Simulation summary

Ge incorporated on the Si site in a-O$_{66.67}$Hf$_{16.67}$Si$_{16.67}$ (averaged over sites) was studied in DFT-r2SCAN (remark: the same calculation in HSE06 failed its lab check; a learned potential made the glass), where its (0/+) charge transition level above the VBM equals 0.07 eV, its (-/0) charge transition level above the VBM equals 4.12 eV, its (2-/-) charge transition level above the VBM equals 2.54 eV and its (2-/0) charge transition level above the VBM equals 3.33 eV.

Within DFT-r2SCAN, Ce incorporated on the Ti site in a-O$_{66.67}$Ti$_{33.33}$ (averaged over sites) (remark: the same calculation in HSE06 failed its lab check; a learned potential made the glass) is found to have a (0/+) charge transition level above the VBM of 0.35 eV and a (-/0) charge transition level above the VBM of 2.51 eV.